{"formula": "InGaB2N4", "sg": "P2/m", "xc": "PBEsol", "electron effective mass [mₑ]": 0.55}
{"formula": "SnCSi2O8", "sg": "Immm", "xc": "mBJ", "electron effective mass [mₑ]": 0.44}
{"formula": "Na2ZnBr4", "sg": "Pnma", "xc": "PBEsol", "electron effective mass [mₑ]": 0.35}
{"formula": "GaAlN2", "sg": "P3m1", "case": "-3% biaxial strain in the (0001) plane", "xc": "r2SCAN", "electron effective mass [mₑ]": 0.27}
{"formula": "SiSn", "sg": "F-43m", "xc": "PBEsol", "electron effective mass [mₑ]": 0.13}
{"formula": "cubic SbRb3", "xc": "SCAN", "electron effective mass [mₑ]": 0.15}
{"formula": "TlReS4", "sg": "I41/amd", "xc": "PBEsol", "electron effective mass [mₑ]": 0.70}
{"formula": "norsethite MgBaC2O6", "sg": "R-3c", "xc": "PBEsol", "electron effective mass [mₑ]": 1.12}